{"compound": "YTaReZn", "space_group": "F-43m", "method": "MACE-MPA-0 (machine-learned potential)", "ΔH_f [eV atom⁻¹]": 0.03}
{"compound": "Ce3TiO8", "space_group": "C2/m", "method": "r2SCAN", "ΔH_f [eV atom⁻¹]": -3.45}
{"compound": "NiAg", "space_group": "R-3m", "method": "RPBE", "remark": "doubtful: it includes the strain energy of another functional's geometry", "ΔH_f [eV atom⁻¹]": 0.33}
{"compound": "YBO3", "space_group": "Pm-3m", "method": "MACE-MPA-0 (machine-learned potential)", "ΔH_f [eV atom⁻¹]": -2.40}